Simulation summary

At the r2SCAN with HSE06's shift level, amorphous Ta–Si–La–Hf–O (15 at.% Ta, 8 at.% Si, 6.1 at.% La, 2.9 at.% Hf and 68.2 at.% O) (remark: a learned potential made the glass) shows a calculated Tauc gap of 5.130 eV and a refractive index at 633 nm of 1.932.
According to r2SCAN with HSE06's shift, amorphous SnAsSe (atomic ratio Sn:As:Se = 13:16:71) (remark: a learned potential made the glass; this method failed a lab check: Tauc gap, between like materials) has a calculated Tauc gap of 1.327 eV.
According to r2SCAN with HSE06's shift, amorphous Hf–Al–O (20.8 at.% Hf, 15.1 at.% Al and 64.2 at.% O) (remark: a learned potential made the glass) has a calculated Tauc gap of 5.729 eV and a refractive index at 633 nm of 1.969.
According to r2SCAN with HSE06's shift, amorphous Nb–Ga–La–O (19.1 at.% Nb, 10 at.% Ga, 3.2 at.% La and 67.6 at.% O) (remark: a learned potential made the glass) has a calculated Tauc gap of 4.415 eV and a refractive index at 633 nm of 2.046.
At the r2SCAN with HSE06's shift level, amorphous SiTeS (atomic ratio Si:Te:S = 20:27:53) (remark: a learned potential made the glass; this method failed a lab check: Tauc gap, between like materials) shows a calculated Tauc gap of 1.132 eV.
According to r2SCAN with HSE06's shift, amorphous Si60B40 oxynitride with 59% N (remark: a learned potential made the glass) has a calculated Tauc gap of 4.686 eV and a refractive index at 633 nm of 1.775.
At the r2SCAN with HSE06's shift level, amorphous GeAsTeS (atomic ratio Ge:As:Te:S = 21:26:48:5) (remark: a learned potential made the glass; this method failed a lab check: Tauc gap, between like materials) shows a calculated Tauc gap of 0.728 eV.
According to r2SCAN with HSE06's shift, amorphous Al–Hf–Sr–O (20.6 at.% Al, 15 at.% Hf, 1.9 at.% Sr and 62.6 at.% O) (remark: a learned potential made the glass) has a calculated Tauc gap of 5.673 eV and a refractive index at 633 nm of 1.869.
At the r2SCAN with HSE06's shift level, amorphous Al80B20 oxide (remark: a learned potential made the glass) shows a calculated Tauc gap of 5.916 eV and a refractive index at 633 nm of 1.650.
At the r2SCAN with HSE06's shift level, amorphous Zr–Al–O (25.2 at.% Zr, 9.8 at.% Al and 65 at.% O) (remark: a learned potential made the glass) shows a calculated Tauc gap of 5.205 eV and a refractive index at 633 nm of 2.079.
At the r2SCAN with HSE06's shift level, amorphous GeAsSe (atomic ratio Ge:As:Se = 36:26:38) (remark: a learned potential made the glass; this method failed a lab check: Tauc gap, between like materials) shows a calculated Tauc gap of 0.873 eV.
According to r2SCAN with HSE06's shift, amorphous Ti–Te–O (28 at.% Ti, 5.3 at.% Te and 66.7 at.% O) (remark: a learned potential made the glass) has a calculated Tauc gap of 3.785 eV and a refractive index at 633 nm of 2.367.
At the r2SCAN with HSE06's shift level, amorphous Si–B–O (29.1 at.% Si, 5.1 at.% B and 65.8 at.% O) (remark: a learned potential made the glass) shows a calculated Tauc gap of 8.479 eV and a refractive index at 633 nm of 1.447.
At the r2SCAN with HSE06's shift level, amorphous Zr–Hf–O–N (20 at.% Zr, 13.9 at.% Hf, 62.8 at.% O and 3.3 at.% N) (remark: a learned potential made the glass) shows a calculated Tauc gap of 4.315 eV and a refractive index at 633 nm of 2.201.
According to r2SCAN with HSE06's shift, amorphous GeAsTeSe (atomic ratio Ge:As:Te:Se = 24:7:29:40) (remark: a learned potential made the glass; this method failed a lab check: Tauc gap, between like materials) has a calculated Tauc gap of 0.979 eV.
At the r2SCAN with HSE06's shift level, amorphous Zr$_{20.3}$Hf$_{13}$O$_{66.7}$ (remark: a learned potential made the glass) shows a calculated Tauc gap of 5.180 eV and a refractive index at 633 nm of 2.150.
According to r2SCAN with HSE06's shift, amorphous Hf–Zr–Ti–Al–O (18.6 at.% Hf, 6.8 at.% Zr, 5.1 at.% Ti, 3.4 at.% Al and 66.1 at.% O) (remark: a learned potential made the glass) has a calculated Tauc gap of 4.545 eV and a refractive index at 633 nm of 2.118.
At the r2SCAN with HSE06's shift level, amorphous Si56Na28B16 oxide (remark: a learned potential made the glass) shows a calculated Tauc gap of 6.278 eV and a refractive index at 633 nm of 1.477.
At the r2SCAN with HSE06's shift level, amorphous Hf–Al–O (25.2 at.% Hf, 9.8 at.% Al and 65 at.% O) (remark: a learned potential made the glass) shows a calculated Tauc gap of 5.613 eV and a refractive index at 633 nm of 2.010.
At the r2SCAN with HSE06's shift level, amorphous Si–Mg–O–N (28.4 at.% Si, 15.3 at.% Mg, 24.8 at.% O and 31.5 at.% N) (remark: a learned potential made the glass) shows a calculated Tauc gap of 5.104 eV and a refractive index at 633 nm of 1.827.
According to r2SCAN with HSE06's shift, amorphous Si–Al–B–O (15.5 at.% Si, 14 at.% Al, 7.4 at.% B and 63.1 at.% O) (remark: a learned potential made the glass) has a calculated Tauc gap of 6.724 eV and a refractive index at 633 nm of 1.523.
According to r2SCAN with HSE06's shift, amorphous Al–Y–Si–O (20.7 at.% Al, 9.2 at.% Y, 8.4 at.% Si and 61.7 at.% O) (remark: a learned potential made the glass) has a calculated Tauc gap of 6.078 eV and a refractive index at 633 nm of 1.695.
According to r2SCAN with HSE06's shift, amorphous As35Si14Te51 (remark: a learned potential made the glass; this method failed a lab check: Tauc gap, between like materials) has a calculated Tauc gap of 0.953 eV.
According to r2SCAN with HSE06's shift, amorphous Ge15Se65Te20 (remark: a learned potential made the glass; this method failed a lab check: Tauc gap, between like materials) has a calculated Tauc gap of 1.169 eV.
At the r2SCAN with HSE06's shift level, amorphous Ti–Zn–Nb–O (17.1 at.% Ti, 12.3 at.% Zn, 6.9 at.% Nb and 63.7 at.% O) (remark: a learned potential made the glass) shows a calculated Tauc gap of 4.022 eV and a refractive index at 633 nm of 2.253.
At the r2SCAN with HSE06's shift level, amorphous GeSeS (atomic ratio Ge:Se:S = 28:38:34) (remark: a learned potential made the glass; this method failed a lab check: Tauc gap, between like materials) shows a calculated Tauc gap of 1.875 eV.
At the r2SCAN with HSE06's shift level, amorphous Si–B–O–N (33.1 at.% Si, 3.3 at.% B, 48.3 at.% O and 15.3 at.% N) (remark: a learned potential made the glass) shows a calculated Tauc gap of 5.554 eV and a refractive index at 633 nm of 1.600.
According to r2SCAN with HSE06's shift, amorphous Hf52Y27Si21 oxide (remark: a learned potential made the glass) has a calculated Tauc gap of 5.642 eV and a refractive index at 633 nm of 1.955.
At the r2SCAN with HSE06's shift level, amorphous Al46Nb24Hf22Ta8 oxide (remark: a learned potential made the glass) shows a calculated Tauc gap of 4.379 eV and a refractive index at 633 nm of 1.980.
At the r2SCAN with HSE06's shift level, amorphous GeTeSe (atomic ratio Ge:Te:Se = 34:15:51) (remark: a learned potential made the glass; this method failed a lab check: Tauc gap, between like materials) shows a calculated Tauc gap of 0.964 eV.
According to r2SCAN with HSE06's shift, amorphous GeAsSe (atomic ratio Ge:As:Se = 32:7:61) (remark: a learned potential made the glass; this method failed a lab check: Tauc gap, between like materials) has a calculated Tauc gap of 1.526 eV.
According to r2SCAN with HSE06's shift, amorphous GeSbTe (atomic ratio Ge:Sb:Te = 28:34:38) (remark: a learned potential made the glass; this method failed a lab check: Tauc gap, between like materials) has a calculated Tauc gap of 0.307 eV.